Calculated properties

formula, space group, system, theory, result
cubic Pt7Cu, Fm-3m, -, HSE06, density of states within about 0.4 eV of the Fermi energy 0.854 states/eV per atom
tetragonal MgZrN2(101) surface, I4_1/amd, 16.0 Å film, r2SCAN, mean nearest-neighbor separation 2.153 angstrom; vertical distance between the film's topmost and bottommost nuclei 14.77 angstrom; minimum nearest-neighbour distance 2.060 angstrom
orthorhombic La4RhAg3, Pmm2, -, PBEsol, V/N 26.2 Å³ per atom
hexagonal Hf3B2Bi, P6_3/mmc, "neutral Va_B center, 36-atom cell, from the pure elements", PET-MAD-S 1.6 (machine-learned potential), formation energy E_f 1.72 eV